formula  system  method  remark  X-ray absorption cross-section σ at O K-edge peak 1 of 2 [Mb]  maximum cross-section σ_max of O K-edge absorption peak 2 of 2 [Mb]
gallium zinc oxide (amorphous, 5 Ga per 1 Zn)  O atom (neighbours Ga at 1.83 Å (which has 4 O), Ga at 1.84 Å (4 O), Zn at 2.00 Å (4 O)), defect-free, melt-quenched sample 5, broadened by 1 eV, energy scale aligned to the experimental peak of ZnO  r2SCAN with a full core hole  not checked against measurements; a learned potential made the glass  1.18  1.01
amorphous oxide with a metal composition of In:Ga:Zn = 1:4:1  O atom (neighbours Ga at 1.96 Å (which has 5 O), Ga at 1.96 Å (5 O), In at 2.22 Å (5 O)), defect-free, melt-quenched sample 1, broadened by 1 eV, energy scale aligned to the experimental peak of ZnO  r2SCAN with half a core hole  not checked against measurements; a learned potential made the glass  1.16  0.86